DFT results

| Formula | System | Theory | Remark | Ga 2p3/2 binding energy (referenced to the vacuum level of the adsorbate-free surface, calibrated to one measured line) [eV] |
|---|---|---|---|---|
| bare amorphous InGaZnO4 | Ga atom (in C2H6Ga; bonded to 2 C, and to 2 O of the surface) of reacted GaMe3 (split into C2H6Ga (on O) and CH3 (on Ga)), coverage 0.86 per nm² | PBEsol ΔSCF on r²SCAN+rVV10 geometries | its lab check passed, but had no case like this; one small patch, and a learned potential made the glass; its calibration, in a metal, may not carry over; other products may be lower | 1122.80 |